First-principles data

[r2SCAN ΔSCF on r2SCAN+rVV10 geometries] Ru(0001), with a quarter layer of O in hcp hollows (2×2), surface Ru atom (bonded to 9 Ru, and to 2 C of the adsorbate; 1.0 Å below the adsorbate-free surface's top heavy atom) beside intact adsorbed 1,3-dimethylimidazol-2-ylidene, coverage 0.99 per nm² (remark: its lab check passed, but had no case like this; a bond of the surface opens): EB(Ru 3d5/2) (EF = 0, calibrated to one experimental line) = 279.91 eV, XPS chemical shift of Ru 3d5/2 from the substrate component = -0.09 eV, initial-state contribution to the Ru 3d5/2 core-level shift relative to the substrate peak = -0.16 eV, final-state term of ΔEB(Ru 3d5/2) relative to the substrate peak = 0.07 eV